barium metatantalate (P4/mmm) (constrained to the SrTa₂O₆ lattice) was studied in SOGGA, where its calculated smallest direct gap equals 2.544 eV. When unstrained BaTa2O6 (tetragonal, P4/mbm) is measured, the band gap is 3.8 eV.
Within DFT-HSE06, Li₉NSe₃ (Pm3̄m) is found to have a calculated smallest direct gap of 3.217 eV.
Within vdW-DF, GeClBr (Pnma) (constrained to the GeClI lattice) is found to have a calculated smallest direct gap of 2.635 eV.
LiNbO3-type zinc metagermanate (+1% [112̄0] uniaxial strain) was studied in DFT (LDA), where its calculated smallest direct gap equals 1.820 eV.